DFT results

geikielite (magnesium titanate); DFT-LDA; computed Eg: 3.55 eV [measured: band gap = 3.7 eV (298 K)]
rhombohedral GeSi₂C₂ [R3m, no. 160], (0001) plane strained biaxially by +1.6%; GFN1-xTB (tight binding); computed Eg: 0.00 eV
YB6 [Pm-3m], +1.5% biaxial strain in the (111) plane; r²SCAN; computed Eg: 0.00 eV
ScYAl2O6 [P-3m1]; GGA-PBEsol; computed Eg: 3.87 eV
orthorhombic NbWMo₂S₈ [Pmm2, no. 25], at 1.5 gigapascals; DFT-LDA; computed Eg: 0.00 eV
cubic antiperovskite Ba₃NSb; PBE0; computed Eg: 1.28 eV
orthorhombic ordered Si₀.₅Sn₀.₅ [Pmma, no. 51], (001) plane strained biaxially by -0.8%; DFT-LDA; computed Eg: 0.00 eV
B2 TiZn [Pm-3m, no. 221]; HSEsol; computed Eg: 0.00 eV